Simulation summary

- subsurface H_i in MoSi₂(112) (tetragonal, Si termination), H coverage 9.7 atoms/nm² (8 per cell), most weakly bound atom at its most stable site 2.15–4.3 Å below the surface, the rest staying adsorbed: r²SCAN+rVV10 on rescaled rev-vdW-DF2 geometries (remark: the same calculation in rev-vdW-DF2 missed its lab check on pure metals) energy relative to H on the surface 1.27 eV
- subsurface hydrogen occupying an interstitial position in W(110), H coverage 15.8 atoms/nm² (9 per cell), most weakly bound atom at its most stable subsurface site within 2.15 Å of the surface, the rest staying adsorbed: r²SCAN+rVV10 on rescaled rev-vdW-DF2 geometries (remark: the same calculation in rev-vdW-DF2 missed its lab check on pure metals; metastable, as a structure with another adatom moved lies lower) energy relative to H on the surface 1.22 eV
- subsurface interstitial H under the Ir(111) surface, the most weakly bound atom of an adsorbed layer of 10.3 H atoms/nm² (6 per cell), with the others left on the surface, most stable site 2.15 to 4.3 Å deep: BEEF-vdW on rescaled rev-vdW-DF2 geometries (remark: the same calculation in rev-vdW-DF2 missed its lab check on pure metals) energy relative to H on the surface 1.36 eV
- subsurface H interstitial at the Si-terminated IrSi(011) surface, axes b < a < c, the most weakly bound atom of an adsorbed layer of 10.2 H atoms/nm² (8 per cell), with the others left on the surface, most stable site up to 2.15 Å deep: r²SCAN+rVV10 on rescaled rev-vdW-DF2 geometries (remark: the same calculation in rev-vdW-DF2 missed its lab check on pure metals) energy relative to H on the surface 1.48 eV